Within HSE, a Ta-for-Al substitution (Ta_Al) in AgAlTe2 (silver aluminum ditelluride) (No. 122) (on 1 of 8 sublattice sites) is found to have a substitution energy of 2.45 eV.
Within r²SCAN, a vanadium-for-Hf substitution in intermetallic HfPtZn (No. 189) (x_V = 16.7%) is found to have an a-axis length of 7.217 Å, a cell parameter along the c axis of 3.329 Å, an average distance from the dopant site to its 11 nearest neighbors of 2.861 Å and a ΔV/V (per-atom volumes) of -2.051 %.
A Sn-for-Bi substitution (Sn_Bi) in a sheet of Bi2 In2 Sb2 Te9 (on 1 of 4 sublattice sites) was studied in vdW-DF-cx, where its work function φ equals 4.93 eV.
The (110) surface of MgAl2GeO6 (C2/c) (12.5 Å film) was studied in HSE, where its calculated VBM–CBM gap equals 3.59 eV.
The (11-20) surface plane of intermetallic Ir2Cu3Al3 (No. 156) (t_film = 10.4 Å) was studied in HSE, where its calculated VBM–CBM gap equals 0.00 eV.
Within HSE12s, the (11-20) surface plane of hafnium zirconium nitride Hf3ZrN3 (No. 160) (t_film = 6.4 Å) is found to have an average DOS within approximately ±0.2 eV of the Fermi level of 0.482 states/eV per atom.
YWN3 (C2/m) was studied in HSE, where its shortest interatomic distance equals 1.798 Å.
Within GGA-PBEsol, a Lu-for-vanadium substitution (Lu_V) in CsCl-type VRu (on 1 of 16 sublattice sites) (remark: doubtful) is found to have an average DOS within approximately ±0.4 eV of the Fermi level of 1.433 states/eV per atom.